First-principles data

[rev-vdW-DF2] Ru(CH2CHCHCH2)(CO)3 adsorbed on Ru(0001) precovered with 7.5 CO per nm², 1.59 nm² cell (remark: this method missed its lab check on clean surfaces; a ligand is bound by another atom than usual; it binds differently on the clean surface): change in adsorption energy relative to the clean surface (positive = weaker binding) = 1.08 eV